Calculated properties

## amorphous InGaZnO4 of low density (5.24 g/cm³), In atom (bonded to 6 O; 2.60 Å from the defect) at an O vacancy holding two H (charge +2; as one H on metal and a hydroxyl; the missing O was bonded to 2 Ga and 2 Zn; nearest metals Ga at 1.8 Å, Ga at 1.9 Å, Zn at 2.6 Å, Zn at 3.4 Å and Zn at 3.6 Å)
DFT-r2SCAN results
remark: not checked against measurements; a learned potential made the glass; includes a lasting rearrangement of the glass; without the cell's charged background, about 0.2 eV higher per unit of positive charge; with the core hole its sign may differ
initial-state In 1s binding-energy shift (relative to its element's mean in the defect-free film): -0.22 eV
initial-state In 1s binding-energy shift (relative to the same atom without the defect): -0.07 eV